Mn4IrCoSi2 in P-4m2, Rh-for-Ir substitution (RhIr), substituted fraction x = 1/4
functional: r2SCAN
remark: doubtful
ΔE_sub: -0.18 eV